Computed values

ordered MgSe₀.₂S₀.₈ in No. 139, (112) facet, terminated by half a layer of MgSe, with MgS beneath, from the bulk band edges | r²SCAN | VBM depth below vacuum 5.6 eV
BaSrLaBiO₆ in No. 2, (11̄2) facet, terminated by 2 O, with O beneath, from the bulk band edges | HSE06 | VBM depth below vacuum 6.6 eV
ordered Hg₀.₅Cd₀.₅Te in No. 31, (110) facet, HgCdTe₂-terminated, with HgCdTe₂ beneath, from the bulk band edges | HSE06 | VBM depth below vacuum 5.5 eV
ordered In₀.₂₅Ga₁.₇₅O₃ in No. 2, (011̄) facet, terminated by 4 Ga, with O beneath, from the bulk band edges | HSE06 | VBM depth below vacuum 9.1 eV